Simulation summary

Formula	Case	Method	Remark	Result
α-cristobalite SiO₂ (101) slab, NH₂ coverage 4.9 nm⁻²	etch step (*O)3Si(NH2) + HCl(g) → (*O)3SiCl + NH3(g) (HCl replacing NH2), computational cell spanning 1.63 nm² in the surface plane	transition-state theory on rev-vdW-DF2//r2SCAN+rVV10	r2SCAN+rVV10 missed its lab check on barriers; a higher saddle may lie on the way; a lower path may exist; the saddle covers only a later part of the step; the surface is metastable, as it has a lower form	log10 of the rate of crossing the barrier in s⁻¹ (from the gas at 1 Torr, per free site, 25 °C) -9.1; log10 of the rate of crossing the barrier in s⁻¹ (from the gas at 1 Torr, per free site, 250 °C) -4.0; log10 of the rate of crossing the barrier in s⁻¹ (from the gas at 1 Torr, per free site, 600 °C) -1.3
F-covered Ge(111) with one adatom bound to each topmost Ge	etch step (*Ge)2GeF2 + H2O(g) → (*Ge)GeF2(OH) + *GeH (H2O breaking the Ge-Ge back bond; once the site has reacted with 1 F2), computational cell spanning 1.25 nm² in the surface plane	transition-state theory on HSE06-D3(BJ)//r2SCAN+rVV10	r2SCAN+rVV10 missed its lab check on barriers; an adsorbed atom starts beneath the surface	log10 of the rate of crossing the barrier in s⁻¹ (from the gas at 1 Torr, per free site, 25 °C) -10.2; log10 of the rate of crossing the barrier in s⁻¹ (from the gas at 1 Torr, per free site, 250 °C) -4.9; log10 of the rate of crossing the barrier in s⁻¹ (from the gas at 1 Torr, per free site, 600 °C) -1.9; log10 of the rate constant of crossing the barrier in s⁻¹ (from the adsorbed state, 25 °C) -6.5; log10 of the rate constant of crossing the barrier in s⁻¹ (from the adsorbed state, 250 °C) 1.7; log10 of the rate constant of crossing the barrier in s⁻¹ (from the adsorbed state, 600 °C) 6.1